Calculated properties

With DD-PBE0 on HSE06 geometries, we obtain for F incorporated on the O sublattice complexed with a vacant O site in o-hafnia (Pca2₁) (charge 0, spin 1/2, on the O site with 3 Hf at a mean 2.10 Å and the O site with 4 Hf at a mean 2.18 Å, about C1 symmetry, nucleus: Hf with 6 O at 2.09 to 2.23 Å, 3.33 Å from the atom with the most spin) (remark: the electron may be partly the host's own) a net spin on the atom (in its Voronoi cell) of 0.155 electrons.
With r²SCAN on HSE06 geometries, we obtain for O on C's site next to Ti on Si's site in 4H-SiC (P63mc) (4H polytype, charge -1, spin 1/2, on the hexagonal site of C and the quasi-cubic site of Si, about Cs symmetry, nucleus: Si with 4 C at 1.84 to 1.91 Å, 3.34 Å from the atom with the most spin, mean of 2 alike) a net spin on the atom (in its Voronoi cell) of 0.006 electrons.